First-principles data

At the r2SCAN-D4//ωB97X-D3(BJ) level, the gas-phase dipolar dissociation SiH(NiPr2) + e⁻ → SiH⁻ + NiPr2⁺ (rearranged) + e⁻ (remark: not checked against measurements) shows an Eth (thermochemical, 0 K) of 7.59 eV. According to ωB97M-V//ωB97X-D3(BJ), the gas-phase ion-pair formation e⁻ + CuCp(py) → Cu(py)⁺ + Cp⁻ + e⁻ (py: pyridine) (remark: not checked against measurements) has an Eth (thermochemical, 0 K) of 6.86 eV. At the PBE0-D3(BJ)//ωB97X-D3(BJ) level, dissociative electron capture by NiI(NH2) in the gas phase giving NiI + NH2⁻ (remark: not checked against measurements) shows an Eth (thermochemical, 0 K) of 2.36 eV. At the r2SCAN-D4//ωB97X-D3(BJ) level, the gas-phase ion-pair formation e⁻ + OtBu → tBu⁺ + O⁻ + e⁻ (parent molecule: tert-butoxyl radical) (remark: not checked against measurements) shows an Eth (thermochemical, 0 K) of 9.19 eV. According to B2GP-PLYP-D3(BJ)//ωB97X-D3(BJ), the gas-phase ion-pair formation e⁻ + AcOMe → OAc⁻ + CH3⁺ + e⁻ (parent molecule: methyl acetate) (remark: not checked against measurements) has an Eth (thermochemical, 0 K) of 10.22 eV. At the PBE0-D3(BJ)//ωB97X-D3(BJ) level, the loss of H⁻ from CHF2CF2 on gas-phase electron attachment to leave neutral C2F4 (parent molecule: 1,1,2,2-tetrafluoroethyl radical) (remark: not checked against measurements) shows an Eth (thermochemical, 0 K) of 1.53 eV. At the r2SCAN-D4//ωB97X-D3(BJ) level, the gas-phase dissociative ionization e⁻ + CH3F → CH2F + H⁺ + 2 e⁻ shows an Eth (thermochemical, 0 K) of 17.67 eV. According to CCSD(T)//ωB97X-D3(BJ), the gas-phase ion-pair formation e⁻ + WF3(NH2) → WF2(NH2)⁺ + F⁻ + e⁻ (remark: not checked against measurements; a ground state's spin is unsure) has an Eth (thermochemical, 0 K) of 9.72 eV. At the r2SCAN-D4//ωB97X-D3(BJ) level, the gas-phase dissociative ionization e⁻ + WOI2 → WI2 + O⁺ + 2 e⁻ (remark: not checked against measurements) shows an Eth (thermochemical, 0 K) of 21.48 eV. At the B2GP-PLYP-D3(BJ)//ωB97X-D3(BJ) level, the gas-phase dissociative electron attachment e⁻ + Ru(allyl)2(cod) → Ru(allyl)2⁻ + cod (cod: 1,5-cyclooctadiene) (remark: not checked against measurements) shows an Eth (thermochemical, 0 K) of 1.67 eV. At the CCSD(T)//ωB97X-D3(BJ) level, the gas-phase ion-pair formation e⁻ + InCl2(OEt) → InCl(OEt)⁺ + Cl⁻ + e⁻ (remark: not checked against measurements) shows an Eth (thermochemical, 0 K) of 7.76 eV. According to r2SCAN-D4//ωB97X-D3(BJ), the gas-phase dissociative ionization e⁻ + NHMe → CH3⁺ + NH + 2 e⁻ (parent molecule: methylaminyl radical) (remark: not checked against measurements) has an Eth (thermochemical, 0 K) of 13.37 eV. At the PBE0-D3(BJ)//ωB97X-D3(BJ) level, the gas-phase ion-pair formation e⁻ + YCl2(SMe) → YCl2⁺ + SMe⁻ + e⁻ (remark: not checked against measurements) shows an Eth (thermochemical, 0 K) of 8.57 eV. According to B2GP-PLYP-D3(BJ)//ωB97X-D3(BJ), the electron-induced cleavage of a free Pt(CO)3(PH3) molecule into neutral Pt(CO)2(PH3), the CO⁺ fragment ion and 2 outgoing electrons (remark: not checked against measurements) has an Eth (thermochemical, 0 K) of 14.85 eV. According to CCSD(T)//ωB97X-D3(BJ), the loss of H⁻ from IrO2H2 on gas-phase electron attachment to leave neutral IrO2H (remark: not checked against measurements; some of this molecule's thresholds have a large triples correction) has an Eth (thermochemical, 0 K) of 0.95 eV. According to PBE0-D3(BJ)//ωB97X-D3(BJ), the gas-phase dissociative electron attachment e⁻ + SiMe2(OSiMe3) → SiMe(OSiMe3) + CH3⁻ (remark: not checked against measurements) has an Eth (thermochemical, 0 K) of 2.52 eV. At the ωB97M-V//ωB97X-D3(BJ) level, dissociative electron attachment to gas-phase SiBrI yielding SiI⁻ + Br (remark: not checked against measurements) shows an Eth (thermochemical, 0 K) of 2.20 eV. At the B2GP-PLYP-D3(BJ)//ωB97X-D3(BJ) level, dissociative electron attachment to gas-phase GeCl3Br yielding GeCl3⁻ + Br (remark: not checked against measurements) shows an Eth (thermochemical, 0 K) of -0.61 eV. According to ωB97M-V//ωB97X-D3(BJ), dissociative electron ionisation of isolated Pt(OAc) (products: Pt⁺, OAc, 2 e⁻) (remark: not checked against measurements; includes a large, rough spin-orbit shift) has an Eth (thermochemical, 0 K) of 11.73 eV. According to ωB97M-V//ωB97X-D3(BJ), the gas-phase ion-pair formation e⁻ + AlCl2(NSi2H6) → AlCl2⁻ + NSi2H6⁺ (rearranged) + e⁻ (remark: not checked against measurements) has an Eth (thermochemical, 0 K) of 8.15 eV. According to r2SCAN-D4//ωB97X-D3(BJ), the gas-phase dissociative ionization e⁻ + TeCl(OMe) → TeCl + OCH3⁺ (rearranged) + 2 e⁻ (remark: not checked against measurements) has an Eth (thermochemical, 0 K) of 9.49 eV. At the PBE0-D3(BJ)//ωB97X-D3(BJ) level, the gas-phase dissociative electron attachment e⁻ + AsOBr → AsO⁻ + Br (remark: not checked against measurements) shows an Eth (thermochemical, 0 K) of 1.52 eV. At the r2SCAN-D4//ωB97X-D3(BJ) level, the gas-phase dissociative ionization e⁻ + MoCp(CO)2 → Mo(CO)2⁺ + Cp + 2 e⁻ (remark: not checked against measurements) shows an Eth (thermochemical, 0 K) of 11.53 eV. At the PBE0-D3(BJ)//ωB97X-D3(BJ) level, the gas-phase dissociative electron attachment e⁻ + IrCp(NMe3) → Ir(NMe3)⁻ (as loosely held pieces) + Cp (remark: not checked against measurements) shows an Eth (thermochemical, 0 K) of 2.96 eV. At the B2GP-PLYP-D3(BJ)//ωB97X-D3(BJ) level, the gas-phase dissociative electron attachment e⁻ + IrCp(CO)(py) → IrCp(py)⁻ (rearranged) + CO (py: pyridine) (remark: not checked against measurements) shows an Eth (thermochemical, 0 K) of 1.34 eV. According to PBE0-D3(BJ)//ωB97X-D3(BJ), the gas-phase dissociative ionization e⁻ + IrCp2 → IrCp + Cp⁺ + 2 e⁻ (remark: not checked against measurements) has an Eth (thermochemical, 0 K) of 12.81 eV. At the ωB97M-V//ωB97X-D3(BJ) level, the gas-phase dissociative ionization e⁻ + P(OEt)3 → P(OEt)2⁺ + OEt + 2 e⁻ (remark: not checked against measurements; a structure keeps a stray imaginary mode) shows an Eth (thermochemical, 0 K) of 10.07 eV. According to B2GP-PLYP-D3(BJ)//ωB97X-D3(BJ), the gas-phase ion-pair dissociation e⁻ + SnOCl → SnCl⁺ + O⁻ + e⁻ (remark: not checked against measurements) has an Eth (thermochemical, 0 K) of 9.04 eV. According to r2SCAN-D4//ωB97X-D3(BJ), dissociative electron capture by Mo(OAc)2 in the gas phase giving Mo(OAc) + OAc⁻ (remark: not checked against measurements) has an Eth (thermochemical, 0 K) of 2.23 eV. According to PBE0-D3(BJ)//ωB97X-D3(BJ), the gas-phase ion-pair formation e⁻ + Zn(allyl)2 → Zn(allyl)⁺ + allyl⁻ + e⁻ (remark: not checked against measurements) has an Eth (thermochemical, 0 K) of 8.74 eV. According to PBE0-D3(BJ)//ωB97X-D3(BJ), dissociative electron attachment to gas-phase V(O)H3 yielding VH3⁻ + O (remark: not checked against measurements) has an Eth (thermochemical, 0 K) of 4.34 eV. According to ωB97M-V//ωB97X-D3(BJ), the gas-phase dissociative ionization e⁻ + ZnMe(OtBu) → ZnMe⁺ + OtBu + 2 e⁻ (remark: not checked against measurements) has an Eth (thermochemical, 0 K) of 11.08 eV.